Q: What does hybrid DFT (HSE06) give for Ga at the Pt position in Al2 Cu2 Pt1 Rh1 Ti2 [P-4m2] (substitution level 1/4)?
A: The ΔE_sub is 1.83 eV.